DFT results

crystal & system & method & remark & vacuum level shift relative to the unmodified surface, referenced to the electrostatic potential deep in the slab [eV] \\
\hline
N/Ge(100), coverage 9.4 N nm⁻², adsorbed on the clean p(2×2) buckled-dimer reconstruction & 1.28 nm² cell & rev-vdW-DF2//r2SCAN+rVV10 & a rebuilt layer, which a real surface needn't reach; r2SCAN+rVV10 missed its lab check on level shifts & -0.17 \\
Cl/Si(100), coverage 5.1 Cl nm⁻², adsorbed on the clean p(2×2) buckled-dimer reconstruction & 1.18 nm² cell & rev-vdW-DF2//r2SCAN+rVV10 & r2SCAN+rVV10 missed its lab check on level shifts & 0.59 \\
rearranged form of bare monoclinic HfO2(001), after replacing 5.7 O per nm² by S & 1.05 nm² cell & HSE06//r2SCAN+rVV10 & a rebuilt layer, which a real surface needn't reach & 0.88 \\
HF-adsorbed fluorinated m-ZrO$_2$(-111) (rearranged, with surface F, 6.0 HF/nm²) & 1.33 nm² cell & rev-vdW-DF2//r2SCAN+rVV10 & a rebuilt layer, which a real surface needn't reach & -0.32 \\
2.9 HF/nm² adsorbed on fluorinated α-Al$_2$O$_3$(0001) with an initial bridging-F coverage of 15.3 nm⁻² & 1.37 nm² cell & HSE06//r2SCAN+rVV10 & a rebuilt layer, which a real surface needn't reach & -0.29 \\
fluorinated In$_2$O$_3$(111) in the bixbyite structure, with 3.4 bridging F nm⁻², after replacing 1.1 O nm⁻² by 2 F each & 1.78 nm² cell & r2SCAN+rVV10 & - & 0.02 \\
otherwise clean, siloxane-terminated (0001) surface of α-quartz SiO$_2$ at an adsorbed HF coverage of 1.4 nm⁻² & 1.44 nm² cell & rev-vdW-DF2//r2SCAN+rVV10 & a rebuilt layer, which a real surface needn't reach & -0.04 \\
rearranged form of fluorinated β-Ga2O3(010), with terminal F and bridging F, after replacing 0.7 O per nm² by 2 F each & 1.37 nm² cell & RPBE//r2SCAN+rVV10 & - & -0.04 \\
WZ-ZnO(10-10) (clean surface + 8.9 H_ads per nm²) & 1.34 nm² cell & r2SCAN+rVV10 & - & 0.55 \\
fluorinated (110) face of rutile-phase SnO$_2$ with, per square nanometer, 4.7 terminal and 4.7 bridging fluorine atoms and an additional 3.1 adsorbed HF & 1.29 nm² cell & r2SCAN+rVV10 & a rebuilt layer, which a real surface needn't reach; sensitive to the slab's thickness & -0.07 \\
initially bare AlN(10-10), after adsorbing 9.7 HF per nm² & 0.93 nm² cell & r2SCAN+rVV10 & a rebuilt layer, which a real surface needn't reach & 1.11 \\
initially bare Si0.5Ge0.5(100), with buckled dimers (p(2×2)), after adsorbing 8.2 F per nm² & 1.23 nm² cell & RPBE//r2SCAN+rVV10 & a rebuilt layer, which a real surface needn't reach; one random arrangement of the alloy; r2SCAN+rVV10 missed its lab check on level shifts & 0.88 \\
GaN(0001) surface precovered with 3/4 ML OH and 1/4 ML H$_2$O atop Ga, with 5.7 HCl per nm² then adsorbed & 1.05 nm² cell & rev-vdW-DF2//r2SCAN+rVV10 & a rebuilt layer, which a real surface needn't reach; the polar slab has an unscreened field; the starting surface has a lower form & 0.67 \\
originally bare rutile-type TiO$_2$(110) slab with 0.9 O nm⁻² removed and 2 F added in place of each & 1.15 nm² cell & r2SCAN+rVV10 & a rebuilt layer, which a real surface needn't reach; sensitive to the slab's thickness & 0.30 \\
β-Si$_3$N$_4$(0001) carrying OH at 6.0 per nm² and NH at 6.0 per nm², with 4.0 OH per nm² converted to F & 1.50 nm² cell & RPBE//r2SCAN+rVV10 & the starting surface has a lower form & -0.24 \\
initially clean diamond(100)-(2×1) with symmetric dimers after adsorption of 7.9 H atoms per nm² & 1.01 nm² cell & RPBE//r2SCAN+rVV10 & r2SCAN+rVV10 missed its lab check on level shifts; r2SCAN+rVV10's magnetism here may be an artefact & -1.47 \\
pristine InP(110) after adsorption of 8.2 HCl/nm² & 1.47 nm² cell & HSE06//r2SCAN+rVV10 & a rebuilt layer, which a real surface needn't reach; r2SCAN+rVV10 missed its lab check on level shifts & 0.88 \\
F-substituted 4H-SiC(0001):OH (initially one OH per top-layer Si, 1.0 OH nm⁻² replaced) & 0.98 nm² cell & r2SCAN+rVV10 & on the hexagonally stacked one of this polytype's two terraces; the starting surface has a lower form; this method missed its lab check on level shifts & 0.11 \\
amorphous InGaZnO$_4$ with 1.7 HBr nm⁻² adsorbed on the clean surface & 1.16 nm² cell & r2SCAN+rVV10 & a rebuilt layer, which a real surface needn't reach; one patch of a glass that a learned potential made & 0.14 \\
initially bare MgO(100), after replacing 8.5 O per nm² by 2 F each & 1.41 nm² cell & RPBE//r2SCAN+rVV10 & a rebuilt layer, which a real surface needn't reach & 1.58 \\